Calculated properties

gas-phase dissociative ionization e⁻ + W(iPr)F5 → WF5⁺ + iPr + 2 e⁻
functional: ωB97M-V//ωB97X-D3(BJ)
remark: not checked against measurements
thermochemical threshold at 0 K: 10.95 eV

freestanding (112)-oriented tetragonal ZrO₂ (P42/nmc) thin film with a thickness of 8 cation layers, hkl in the 3.6 × 3.6 × 5.2 Å cell setting, 1 H₂O/37 Å² adsorbed on each face
functional: one-shot HSE06 on r2SCAN+rVV10 orbitals and geometries
remark: not checked against measurements
bulk energy of the parent phase with respect to monoclinic P21/c bulk: 96.6 meV per cation

O-site N dopant in low-density a-InGaZnO₄ (5.24 g/cc), O site with d(O–Ga) = 1.83 Å, d(O–Zn) = 1.98 Å, d(O–In) = 2.05 Å in the defect-free cell
functional: r2SCAN meta-GGA
remark: a learned potential made the glass; not checked against measurements, and a related check on crystals missed; a single hole may be bound too weakly; one site in one model; the holes would rather be in the valence band
trap depth E_c − E_t (+/0): 1.69 eV
trap level E_t − E_v (+/0): -0.34 eV

gas-phase reaction TaCl5(C2H4) → TaCl5 + C2H4
functional: ωB97M(2)//PBE0-D3(BJ)
remark: not checked against measurements
reaction enthalpy for bond cleavage at 298 K: 29.6 kJ/mol

amorphous In-Ga oxide (In:Ga = 1:5), O atom (neighbours Ga at 1.89 Å (which has 4 O), Ga at 1.96 Å (5 O), Ga at 2.07 Å (5 O); 2.37 Å from the defect) at an O vacancy (charge +1; the missing O was bonded to 3 Ga; nearest metals Ga at 1.5 Å, Ga at 1.9 Å, Ga at 2.1 Å, Ga at 3.2 Å and Ga at 3.5 Å)
functional: r2SCAN meta-GGA
remark: a learned potential made the glass; this form is never the stable one in HSE06
atomic s spin population ρ_s in the PAW sphere: 0.007 electrons
p-electron spin moment of the atom within its PAW sphere: 0.080 electrons

pristine NiAl(110), N atom (bonded to H and 2 C, and to Al of the surface) of intact adsorbed HNEt2, coverage 1.08 × 10¹⁴ cm⁻²
functional: PBEsol ΔSCF on r2SCAN+rVV10 geometries
remark: not checked against measurements
core-level N 1s binding-energy shift (relative to N bonded to H and 2 C in gaseous HNEt2, after adding the adsorbate-free surface's work function): 0.31 eV

SiH3SiH adsorbed on Si-terminated ZrSi2(021) (axes c < a < b)
functional: r2SCAN+rVV10//rev-vdW-DF2
remark: the same calculation in rev-vdW-DF2 missed its lab check; a bond is so stretched that an adsorbate may be little more than its pieces
ΔE_f [SiH₄(g)/H₂(g) reference]: -1.24 eV

initially bare Si(100), with buckled dimers (p(2×2)), after adsorbing 5.1 HBr per nm², removal of one surface atom as SiBr2(g), 1.18 nm² cell
functional: rev-vdW-DF2//r2SCAN+rVV10
remark: not checked against measurements; a rebuilt layer, which a real surface needn't reach; an upper bound
lowest-energy removal cost among the sites examined, any ligands taken off the surface: 3.10 eV

Ti(CH₃NCH₂)(a) → Ti(a) + CH₃NCH₂(a) on the TiN(100) surface terminated by both N and Ti
functional: r2SCAN+rVV10//rev-vdW-DF2
remark: the same calculation in rev-vdW-DF2 missed its lab check
E_a from the adsorbed reactant: 1.91 eV

a shorted capacitor of wurtzite AlN (0001) between Mo(110) electrodes, 8 cation planes thick, bcc Mo strained to fit the film, abrupt single-domain model, polarized from bottom to top, with one N moved from the film's outermost layer into the electrode at the top interface, one per 42 Å², neutral cell, planes counted from the interface that the polarization points away from
functional: r2SCAN+rVV10
remark: not checked against measurements
polar cation–anion offset (out of plane, cation plane no. 7): 0.58 Å

SnO₂(110) (rutile, fluorinated, 4.7 terminal + 4.7 bridging F per nm²) after 1:2 replacement of O by F at 3.1 O sites per nm², surface area of 1.29 nm² per cell
functional: r2SCAN+rVV10
remark: a rebuilt layer, which a real surface needn't reach; sensitive to the slab's thickness
vacuum-referenced VBM of the slab's upper half: -10.56 eV
CBM of the slab's upper half vs. vacuum: -8.55 eV

Cu at the bcc Mo Σ5 (210)[001] symmetric tilt GB, one segregated atom for every 0.89 nm² of boundary
functional: r2SCAN meta-GGA
remark: not checked against measurements
energy change on moving the solute from a substitutional site in bulk Mo to its most stable site on either fracture surface: -1.76 eV

W (Im-3m), jump of one solute Ge atom into a neighboring W vacancy, 2.74 Å jump with fractional vector 0.5, 0.5, 0.5
functional: LAK + a wind-force scattering model
remark: the same calculation in r2SCAN missed its lab check; its sign is often wrong in transition metals
electromigration wind-force coefficient K, Z*_wind × ρ, with j parallel to the jump vector (negative = force in the direction of electron flow): 32 micro-ohm cm

non-crystalline In–Ga–Zn oxide with [In]:[Ga]:[Zn] = 3:1:2, O atom (bonded to 1 In and 3 Zn; to 1 In and 4 Zn without the defect; 2.72 Å from the defect) at an O vacancy holding two H (charge 0; as two H on metals; the missing O was bonded to 2 In, 1 Ga and 1 Zn; nearest metals In at 2.1 Å, In at 2.1 Å, Ga at 2.3 Å, Zn at 2.8 Å and Ga at 3.3 Å)
functional: r2SCAN meta-GGA
remark: not checked against measurements; a learned potential made the glass; includes a lasting rearrangement of the glass; with the core hole its sign may differ
initial-state oxygen 1s core-electron binding energy minus its mean value in the film without defects: -0.47 eV
change in the atom's initial-state O 1s binding energy on introducing the defect: -0.40 eV

rutile TiO₂, W in an interstitial position
functional: HSE06 hybrid DFT
remark: a lower state may be missing; the guest may have taken a host atom's site; spin-orbit coupling matters here, and is left out; less sure for a partly filled d or f shell; an unsure finite-size correction; the host's gap is unsure; this method missed its lab check
trap level E_t − E_v (6+/4+): 2.98 eV
trap depth E_c − E_t (6+/4+): 0.43 eV

the reaction Ru(C2H5)Cp(CO)2* + O* → Ru(cyclo[CCHCHCHCH])(C2H5)(CO)2* + OH* on Ru(0001)
functional: harmonic transition-state theory on optB88-vdW//rev-vdW-DF2
remark: the same calculation in rev-vdW-DF2 missed its lab check on barriers
lg(k_f/s⁻¹) at 200 °C, site-normalised, unit coverages: 1.5
lg(k_f/s⁻¹) at 300 °C, site-normalised, unit coverages: 3.5
lg(k_f/s⁻¹) at 400 °C, site-normalised, unit coverages: 4.9

a-HfO₂ with a surface OH coverage of 6.7 per nm², reaction O-H* + HfCl4 → O-HfCl3* + HCl at a full inhibitor layer of 3-hexyne (bound by hexyne + H* → C6H11*; 2.5 per nm²), 1.19 nm² surface unit cell, gas-phase pressure of 10 Pa
functional: transition-state theory on HSE06-D3(BJ)//r2SCAN+rVV10
remark: not checked against measurements; includes a rearrangement of the surface; one patch of a glass that a learned potential made; with estimated vibrations
lg(r_net / s⁻¹) per site, competing pathways excluded, T = 150 °C: -0.9
lg(r_net / s⁻¹) per site, competing pathways excluded, T = 250 °C: 1.7
lg(r_net / s⁻¹) per site, competing pathways excluded, T = 350 °C: 2.8

aqueous GeH(GeH3)F-H, before any attack on the bond shown by the dash
functional: B3LYP-D4/C-PCM
r(Ge–H_leaving): 1.540 Å

(112̄0) 180° domain wall in wurtzite CuI, armchair inversion domain boundary, +3% biaxial strain perpendicular to the c axis
functional: DFT (PBEsol)
remark: not checked against measurements
domain wall formation energy per unit area: 42.4 mJ/m²
domain-wall motion barrier per unit wall area: 66.3 mJ/m²
ΔP between the adjacent domains: 50.2 μC/cm²

P42/nmc-phase HfO₂ with 75% Zr on the cation sublattice, dopants filling neighbouring cation planes one by one, the planes normal to the c axis of the polar phase, no external stress, supercell composition Zr₂₄Hf₈O₆₄
functional: r2SCAN meta-GGA
remark: the same calculation in r2SCAN+rVV10 missed its lab check
total energy relative to the ferroelectric orthorhombic phase (Pca21): 43.6 meV per formula unit

LaMgSi₂ (I4₁/amd), structure optimized with r2SCAN
functional: HSE06 hybrid DFT
⟨v_F⟩: 7.41 ×10⁵ m/s

first transition state in the aqueous cleavage of the Si-H bond of Si(GeH3)(SiH3)(OH)-H (a cluster model of SiGe) by HF2⁻, 3 further explicit waters, etchant at 1 mol/L, associative path; at this point: Si-F forms
functional: ωB97M-V/SMD//B3LYP-D4
Wiberg bond order between the central Si and the leaving H: 0.88
intrinsic atomic orbital (IAO) charge on the Si center: 0.82 e
IAO charge q(H) of the leaving atom: -0.18 e
Si-F WBO (bond being formed): 0.21

bilayer of MoSSe (S-Mo-Se from the bottom) on MoSe2 with its upper layer shifted 1/6 of the cell's long diagonal from AbA AcA stacking, sites lettered from the bottom, anions in capitals, strained to a common lattice, AbA BaB is at 1/3
functional: r2SCAN+rVV10
remark: not checked against measurements
relative stacking energy (AbA BaB set to zero): 45.69 meV per unit cell
vdW gap d_vdW (atomic plane to atomic plane): 3.507 Å
electrostatic potential jump from the vacuum below to the vacuum above: 663.7 mV

Cu segregated at the Σ3 (112)[11̄0] symmetric tilt grain boundary in fcc Rh, one segregated atom for every 0.71 nm² of boundary
functional: RPBE
remark: only its sign in r2SCAN was checked against measurements
Rice-Wang ΔW_sep per solute, most favorable free-surface site on either side of the fracture (< 0 embrittling): -0.47 eV